DFT results

GeSi$_{3}$O$_{8}$ [#65], Sb atom occupying a Si lattice site (site 1 of 2), sublattice concentration 1/6
functional: DFT (PBE)
remark: doubtful
net magnetic moment of the simulation cell (spin only): 0.249 Bohr magnetons
highest spin moment of any atom: 0.080 Bohr magnetons

Cu$_{3}$Ni [#47]
functional: DFT (PBEsol)
⟨v$_{F}$⟩: 4.859 10⁵ m/s